Within MACE-MPA-0 (machine-learned potential), Ca3 Ge2 O8 Sr1 in Amm2 is found to have a formation energy of -2.58 eV/atom.
H6 Ru1 Sr2 in Fm-3m was studied in PET-OMAD-S (machine-learned potential), where its formation energy equals -0.64 eV/atom.
LaBiTe in Pnma was studied in MS1 (remark: doubtful: it includes the strain energy of another functional's geometry), where its formation energy equals -1.24 eV/atom.
Within SG4, SnGe in C2/m (remark: doubtful: it includes the strain energy of another functional's geometry) is found to have a formation energy of 0.03 eV/atom.
Mg2 Pt1 S4 in Imma was studied in MS2 (remark: doubtful: it includes the strain energy of another functional's geometry), where its formation energy equals -0.96 eV/atom.
Within r2SCAN, As1 In6 Sb5 in Amm2 (remark: doubtful: it includes the strain energy of another functional's geometry) is found to have a formation energy of -0.05 eV/atom.
Within rMS-RPBEl, Ge6 In1 Te8 in R-3 (remark: doubtful: it includes the strain energy of another functional's geometry) is found to have a formation energy of -0.02 eV/atom.
Within r2SCAN, Ca2 Se2 Si1 Te2 in Cmmm is found to have a formation energy of -1.06 eV/atom.
Within PBEsol, Ba2 Ge1 O2 S2 in P2_1/m is found to have a formation energy of -2.04 eV/atom.
Mg1 Se4 Si1 Tl2 in I-42m was studied in AM05, where its formation energy equals -0.68 eV/atom.
As3 Bi1 Pd4 in Imm2 was studied in r2SCAN+SOC (remark: doubtful: it includes the strain energy of another functional's geometry), where its formation energy equals -0.30 eV/atom.
Within PBEsol+D3, a 2D sheet of Ga1 In1 Se2 in P3m1 (1 layer) (remark: doubtful: it includes the strain energy of another functional's geometry) is found to have a formation energy of -0.44 eV/atom.
In the lab, As2 O3 (porcelain-like) shows a formation enthalpy of -156.4 kcal/mol, or -1.356 eV/atom (from crystalline arsenic). Within PBEsol+D3(BJ), As2 O3 in C2 (remark: doubtful: it includes the strain energy of another functional's geometry) is found to have a formation energy of -1.16 eV/atom.
Ir3Rh5Co8 in P3m1 was studied in PET-OMat-S (machine-learned potential), where its formation energy equals 0.07 eV/atom.
Within vdW-DF, Pb2 S1 Se2 Sn1 in Imm2 (remark: doubtful: it includes the strain energy of another functional's geometry) is found to have a formation energy of -0.61 eV/atom.
Ni5 Pd1 Pt2 in R3m was studied in PBEsol, where its formation energy equals 0.03 eV/atom.